amorphous SiO2 surface with an F coverage of 4.1 nm⁻², etch step (*O)2SiF2 + F(g) → (*O)SiF3 + *O• (F• breaking the Si-O back bond, from the Si side; once the site has reacted with 1 HF), at a site where one Si atom starts bonded to F at 1.56, F at 1.57, O at 1.60, O at 1.60 Å, 1.45 nm² cell
functional: r2SCAN+rVV10
remark: not checked against measurements; one patch of a glass that a learned potential made; one site of one small amorphous model; the surface is metastable, as it has a lower form
adsorption energy E_ads prior to reaction, with negative values for exothermic adsorption: -0.42 eV
ΔE from the separated reactants to the product: -1.09 eV